CoPt2Cu2Al (Fmm2), P = 6 GPa
functional: EV93
density of states within about 0.2 eV of the Fermi level: 0.794 states/eV per atom
spin polarisation near the Fermi level: -31.18 %
largest spin moment on one atom: 1.378 μB

Cr3Mo3Ge2 (R32)
functional: MS-B86bl
theoretical band gap: 0.00 eV

Na2VS2F (C2/m), shear strain of +3.38% between the [010] and [100] directions
functional: PBEsol+DMFT
theoretical band gap: 0.00 eV

BiNO2F6 (Cmmm)
functional: HSE06+D3
lattice constant b: 6.966 Å
lattice constant c: 5.777 Å
density: 4.150 g/cm³
mean distance to the nearest neighbour: 1.732 Å

SnGe4S3Te2 (R3m), +0.8% biaxial strain in the (0001) plane
functional: TPSS
electron effective mass: 0.30 m_e

MnBi2O6 (P-31m)
functional: r2SCAN meta-GGA
remark: doubtful: the cell's symmetry or starting geometry may have kept it from a lower structure
magnetic moment: 0.32 μB/atom

GaInPAs (Pmm2), P = 1 GPa
functional: B1WC
theoretical band gap: 1.19 eV

Ag4InGa (Cmcm)
functional: HSE06 hybrid DFT
density of states within about 0.4 eV of the Fermi level: 0.202 states/eV per atom